| Formula | Space group | Case | Method | Remark | Result |
|---|---|---|---|---|---|
| sapphire (alumina) | - | vacancy–Ca complex (V_Al–Ca_Al), charge -3, spin 1/2, about C1 symmetry, nucleus: O with 4 Al at 1.87 to 2.05 Å, 2.74 Å from the atom with the most spin | DFT-HSE06 | - | site-projected net spin of p character (PAW sphere) 0.027 electrons |
| single Ga atom adsorbed on a free-standing 1H-MoS2 monolayer containing one substitutional Re at one Mo site | - | - | HSE06+rVV10 on r2SCAN+rVV10 geometries | not checked against measurements | energy barrier for passing through the monolayer from the landing site 3.89 eV |
| P-doped wurtzite Al0.75Sc0.25N (2.08% anion substitution) | - | zero external stress, single Al36Sc12PN47 SQS cell, concerted ferroelectric switching via layered hexagonal geometry | r2SCAN+rVV10 | - | transition-state volume per cation 21.60 Å³; c/a ratio at the transition state 1.273; calculated energy gap (at the transition state) 1.86 eV |
| missing C atom near the Al2O3/4H-SiC(0001) interface | - | 5.9 Å into the 4H-SiC from interface 2, the C face, (000-1), of 4H-SiC against Al2O3, at a site bonded to 4 Si, Fermi level at the VBM of 4H-SiC, against graphite | HISS | one site in one model; not checked against measurements | defect formation energy in charge state +2 1.36 eV; defect formation energy in charge state +1 3.28 eV; defect formation energy in charge state 0 5.34 eV; defect formation energy in charge state -1 8.61 eV; defect formation energy in charge state -2 11.81 eV |
| gaseous BMe3(thf) | - | name: trimethyl(tetrahydrofuran)boron | ωB97M-V without VV10//ωB97X-D3(BJ) | - | dipole moment 4.63 D |
| carbon-doped oxide (SiCOH) with two CH3 for every three Si (amorphous Si27C18O45H54 model) | - | one H2O molecule, at one cell's bottleneck, in a ring of 12 Si and 12 O atoms, centred 2.22 Å from the nearest atom of the undisturbed glass, closest contact H to H 1.95 Å, at the transition state | r2SCAN+rVV10 | the glass is a bond-switching model; a lower path may be missing | molecular Bader charge -0.03 e; max. bond length (molecule) 0.965 Å; maximum atomic displacement of the glass 0.51 Å; glass deformation energy E_def 0.32 eV |
| amorphous In-Ga-Zn-O (In:Ga:Zn = 3:1:2) | - | Zn atom (bonded to 4 O; 3.25 Å from the defect) at an O vacancy holding one H (charge -1; as H on metal; the missing O was bonded to 3 In and 1 Ga; nearest metals In at 2.0 Å, Ga at 2.1 Å, In at 2.2 Å, In at 2.2 Å and Zn at 3.3 Å) | LAK on r2SCAN geometries | such values missed their lab check; a learned potential made the glass; it may ionize in a larger cell; metals trap two of the electrons, and in HSE06 such forms are almost never as stable as charge +1 | ⁶⁷Zn quadrupolar coupling constant C_Q 10.0 MHz |
| dissociation of adsorbed RhCl(CO)2 into adsorbed Rh(CO)2 and Cl on NH-precovered Rh(211) (7.5 NH per nm²) | - | 1.07 nm² of surface per periodic cell | optB88-vdW//rev-vdW-DF2 | the same calculation in rev-vdW-DF2 missed its lab check on clean surfaces' barriers; the layer rearranges into a higher form than its reference, and a lower one may exist | saddle-point energy with respect to the gaseous reactant -3.10 eV |
| gaseous HfC20H40O5 in the saturated vapor over solid Hf2(thd)2(OiPr)6 | - | molecular crystal, space group P-1, 1 formula unit per primitive cell, an ordered model of a disordered crystal | rev-vdW-DF2 | this method missed its lab check on differences between like compounds; melting and decomposition are ignored; this method overstates metal-organics' vapor pressures, on average over tenfold; a very soft mode may overstate the entropy and pressure; this functional's sublimation energies depend on the pseudopotentials | mole fraction at T(P_vap = 1 Torr) 0.61 |
| amorphous-state HfF4 | - | ligand transfer F* + AlH(CH3)2 → H* + AlF(CH3)2, which hands H to a top Hf atom (originally bonded to 6 F), simulation cell with a 1.39 nm² cross-section parallel to the surface | transition-state theory on rev-vdW-DF2//r2SCAN+rVV10 | r2SCAN+rVV10 missed its lab check on barriers; a lower path may exist; one site of one small amorphous model; the barrier may be largely the molecule's release from another site; the products lie above the transition state | log10 r (r in s⁻¹ per free site) from the gas phase at 1 Torr, 350 °C 2.9; base-10 logarithm of the forward rate constant in s⁻¹ at 150 °C, with the adsorbed state as the initial state -1.1; base-10 logarithm of the forward rate constant in s⁻¹ at 250 °C, with the adsorbed state as the initial state 1.4; base-10 logarithm of the forward rate constant in s⁻¹ at 350 °C, with the adsorbed state as the initial state 3.1 |
| second transition state in the aqueous cleavage of the Zr-O bond of ZrF3-OSi(OH)3 (a cluster model of a silicate of Zr) by F⁻ | - | 3 further explicit waters, etchant at 1 mol/L, a path on which the metal first binds the new group; at this point: 2 H transfers | B3LYP-D4/C-PCM | - | Zr–O distance to the leaving group 2.248 Å; magnitude of the imaginary vibrational frequency 695 cm⁻¹ |
| C | Fd-3m | Cd on C's site, net spin 3 μB at charge +1 and 2 μB at charge 0 | DFT-r2SCAN | the carrier changes its orbital on the way; such barriers missed their lab check, and real ones can be far lower | classical hole capture barrier at charge 0 from the configuration coordinate diagram 1.63 eV |
| amorphous ternary oxide containing indium and gallium in a mole ratio of 1 to 5 | - | Ga atom (bonded to 4 O; 3.84 Å from the defect) at interstitial H (charge +1; as a hydroxyl; nearest metals Ga at 2.4 Å, In at 2.6 Å, Ga at 2.7 Å, Ga at 2.9 Å and Ga at 3.0 Å) | HSE06 on r2SCAN geometries | such values missed their lab check; a learned potential made the glass | ⁷¹Ga NMR quadrupolar coupling parameter C_Q 11.8 MHz |
| bare Ag(111) | - | ordered monolayer of the carboxylic acid C3H6O2 (R-COOH → RCOO* + ½ H2, R = ethyl), 4.63 molecules per nm², 1 per cell | optB88-vdW on rev-vdW-DF2 geometries | not checked against measurements; noisy by about 0.05 eV | work function of the unfunctionalized surface 4.77 eV |
| reaction TiCpCl3* → TiCl3* + (Cp)* on Al-terminated Al3Ti(110) precovered with 7.1 CH3 per nm² | - | 1.4 nm² of surface per periodic cell | rev-vdW-DF2 | this method missed its lab check on clean surfaces' barriers; an adsorbed state may be short-lived; the layer has a lower arrangement that the search missed; the program warned about an electronic state; the layer rearranges into a lower form than its reference; the search may have missed a lower arrangement of the layer; the layer is metastable; only an estimate, as no saddle converged | forward barrier E_a,fwd, referenced to the adsorbed reactant 3.58 eV |
| luzonite AlGa3As4 | - | Mg in an interstitial position (Mg_i), ordered structure, atoms exchanged with the bulk elements | r2SCAN with HSE06 band edges | a lower state may be missing; not checked against measurements | E_form (E_F at midgap) 1.28 eV; most stable charge state with the Fermi level at midgap 2 e |
| gallium nitride | - | In–Ca complex (In_Ga–Ca_Ga), charge 0, spin 1/2, about C1 symmetry, nucleus: Ga with 4 N at 1.92 to 1.98 Å, 1.98 Å from the atom with the most spin | DD-PBE0 on HSE06 geometries | - | ⁶⁹Ga quadrupole coupling constant 24.8 MHz; net spin within the atom's Voronoi cell -0.005 electrons |
| HfO2 (polar orthorhombic Pca2₁) doped with Mg on 6.25% of the cation sublattice and charge-balanced by vacancies on 3.12% of O sites | - | (111)-oriented film at +2% epitaxial strain, biaxial, one Hf30Mg2O62 special quasirandom structure, uniform switching in which polar layers become spacers and vice versa | DFT-r2SCAN | not checked against measurements | E_reversed − E_initial (dopants fixed in place) 24.8 meV per formula unit; half of the polarisation reversal 2P_s along the c-axis 40.3 μC/cm2 |
| unmodified platinum (111) | - | ordered monolayer of the carboxylic acid C13H23F3O2 (R-COOH → RCOO* + ½ H2, R = 12,12,12-trifluorododecyl), areal density 4.28 nm⁻², 2-molecule supercell | BEEF-vdW on rev-vdW-DF2 geometries | not checked against measurements | reaction energy per molecule relative to the uncoated surface and gas-phase molecules (negative = favorable) -0.73 eV; work function of the unfunctionalized surface 5.92 eV |
| silicon | - | Te–Al complex (Te_Si–Al_Si), charge 0, spin 1/2, about C3v symmetry, nucleus: Si with 4 Si at 2.36 Å, 4.26 Å from the atom with the most spin, mean of 3 alike | DFT-HSE06 | the cell is far too small for this state; rough, as it's sensitive to the k-mesh; the isotropic part lacks core polarization | Fermi-contact hyperfine coupling a for silicon-29 -13.2 MHz; anisotropic part b of the silicon-29 hyperfine interaction (where A∥ = a + 2b) 0.10 MHz |
| adsorbed CH2CHC on θ-CuAl2(101) with mixed Al/Cu termination | - | - | rev-vdW-DF2 | - | minimum adsorbate–surface C–Al distance 1.99 Å; minimum adsorbate–surface C–Cu distance 2.07 Å; d_max(C-C) within the adsorbate 1.49 Å; intra-adsorbate C–H bond length 1.10 Å |
| IrO2 | P42/mnm | Na migration by the interstitial mechanism | DFT-r2SCAN | not checked against measurements | diffusion barrier along [001] 0.23 eV; upper bound on the 3D migration barrier 3.32 eV; solution energy at the highest saddle point, relative to bulk Na 1.35 eV |
| aqueous half-reaction [Cu(NH3)(H2O)5]³⁺ + e⁻ ⇌ [Cu(NH3)(H2O)4]²⁺ + H2O | - | - | r2SCAN-D4/SMD//B3LYP-D4 with 12 explicit outer waters | the method's mean absolute error on like measurements is 0.30 V; a structure keeps a stray imaginary mode | standard reduction potential E° versus the standard hydrogen electrode 1.90 V |
| N vacancy with added OH near the interface of Al2O3 on GaN(0001) | - | d = 1.5 Å into GaN, interface 1: Ga-polar GaN(0001)/Al2O3 | DFT-HSE06 | one site in one model; the passivant doesn't stay bonded at the defect | net spin magnetic moment in charge state 0 0.00 Bohr magnetons |